First-principles data

Task: estimate the ωB97M-V//r2SCAN+rVV10 result for (cyclopentadienyl)trimethoxohafnium adsorbed on a full inhibitor layer of butanethiol (bound by BuSH + OH* → C4H9S* + H2O; 3.3 per nm²), less one molecule per cell, on OH-terminated amorphous HfO2 (6.7 OH nm⁻²) (1.19 nm² cell) (remark: not checked against measurements; one patch of a glass that a learned potential made).
Answer: non-dissociative adsorption energy (negative if bound) -1.74 eV